DFT results

According to LAK on r2SCAN geometries, an O atom (bonded to 2 Ga and 2 Zn; 3.02 Å from the defect) at an O vacancy (charge +2; the missing O was bonded to 1 In, 2 Ga and 1 Zn; nearest metals In at 2.3 Å, Zn at 2.3 Å, Ga at 2.4 Å, Ga at 2.7 Å and Ga at 2.9 Å) in InGaZnO4 (amorphous) (remark: such values missed their lab check; a learned potential made the glass; includes a lasting rearrangement of the glass) has a C_Q(¹⁷O) of -2.06 MHz.